compound & symmetry & case & functional & defect formation energy [eV] \\
\hline
PtK$_{4}$P$_{2}$ & R-3m & neutral $\mathrm{v_{P}}$ center, 28-atom supercell, referenced to the pure elements & r²SCAN & 2.0 \\
MnSe$_{2}$O$_{5}$ & C2/c & neutral $\mathrm{Se_{i}}$ center, 32-atom supercell, referenced to the pure elements & HSE06 & 3.1 \\